Calculated properties

Formula, Method, Remark, Migration energy of the Te–vacancy pair on Ag sites along [001] [eV], Migration energy of the Te–vacancy pair on Ag sites along [1-30] [eV], Em^[001] (Te interstitial/interstitialcy) [eV], Em^[1-30] (Te interstitial/interstitialcy) [eV]
tellurium diffusion along the Σ5 (310)[001] symmetric tilt grain boundary in fcc silver, DFT (PBEsol), the same calculation in r2SCAN missed its lab check, 0.84, 0.97, 0.66, 0.84